{"formula": "Pb₂Ti₃O₈", "sg": "C2/m", "xc": "r²SCAN+rVV10", "mh* (20° from a*) [m₀]": 0.35, "effective hole mass along a direction tilted 20° from the c axis [m₀]": 1.2, "hole effective mass along the b axis [m₀]": 1.4}